{"formula": "FeCoP", "sg": "Pnma", "xc": "GGA-PBE", "net spin moment [μB/atom]": 0.7}
{"formula": "Ru2CoSn", "sg": "Fm-3m", "case": "(110)-oriented surface, thickness t = 4.3 Å", "xc": "GGA-PBE", "net spin moment [μB/atom]": 0.6}